Calculated properties

LuInW₂O₈ (No. 164)
functional: HSE12s
calculated band gap: 5.23 eV

ordered Mg₀.₇₅Zn₀.₂₅GeO₃ (No. 5)
functional: evGW0@PBEsol
calculated band gap: 5.12 eV

Pd₈Te (No. 139), +1% [001] uniaxial strain
functional: r2SCAN
calculated band gap: 0.00 eV

Cu3AsTe2Se2 (C2), +3% uniaxial strain along [001]
functional: HSEsol+SOC
calculated band gap: 0.00 eV

MgS (No. 194), in the unit cell of MgSe
functional: HSE06
calculated band gap: 3.50 eV

TaWS₂Se₂ (No. 156), (0001) in-plane biaxial strain of +1%
functional: HSE06+D3(BJ)
calculated band gap: 0.00 eV

TiNiP (No. 194)
functional: HSE06
calculated band gap: 0.00 eV

LaPd2In (R-3m)
functional: HISS
calculated band gap: 0.00 eV

3R-CuInO₂
functional: HISS
calculated band gap: 2.67 eV

Al₂ZnGeN₄ (No. 82)
functional: TASK
calculated band gap: 4.02 eV

HfPb₂O₆ (No. 162)
functional: HSE06
calculated band gap: 2.59 eV

ordered Ta₀.₅Nb₀.₅As₀.₅P₀.₅ (No. 25), (001) in-plane biaxial strain of -2%
functional: r2SCAN
calculated band gap: 0.00 eV

KAgCdSeS (P-1)
functional: RS-DDH
calculated band gap: 3.14 eV

AuCuHgGeS4 (I-4), on the lattice of AuCuHgSiS4
functional: HSE06
calculated band gap: 0.80 eV

Zr2VW (R-3m)
functional: r2SCAN
calculated band gap: 0.00 eV

LaCN₂F (No. 11)
functional: revM06
calculated band gap: 5.97 eV

ScPdNi₄ (No. 216), -3% [110] uniaxial strain
functional: HSE06
calculated band gap: 0.00 eV

elpasolite Cs₂NaYBr₆
functional: HSE06@PBE
calculated band gap: 5.62 eV

RuOF (No. 156)
functional: r2SCAN
calculated band gap: 0.27 eV

ThNBr (No. 129)
functional: HSE06
calculated band gap: 3.54 eV

W (Pm-3n)
functional: MS2
calculated band gap: 0.00 eV
lab value: band gap = 0 eV (β, a metal, no gap)

NaAlTe₂ (No. 122), in the unit cell of AgAlTe₂
functional: HSE06
calculated band gap: 3.50 eV

LaZnSn₂ (No. 129)
functional: HSE06
calculated band gap: 0.00 eV

CuPt-ordered InAlP2 (R3m), -3% biaxial strain in the (0001) plane
functional: rev-vdW-DF2
calculated band gap: 0.97 eV
lab value: Al0.5In0.5P (alloy, F-43m): smallest direct gap = 2.61 eV (film, 6e+17 carriers per cm³, p-type cladding layer in laser structure, photoreflectance)